r2SCAN-D4//ωB97X-D3(BJ) gives the gas-phase dissociation AlCl3(NHMe2) → AlCl2(NHMe2) + Cl (remark: not checked against measurements) a bond dissociation energy at 0 K of 5.29 eV.
ωB97M-V//ωB97X-D3(BJ) predicts that the reaction HfCl3(O2CH)(g) → HfCl2(O2CH)(g) + Cl(g) (remark: not checked against measurements) has a bond dissociation energy at 0 K of 5.18 eV.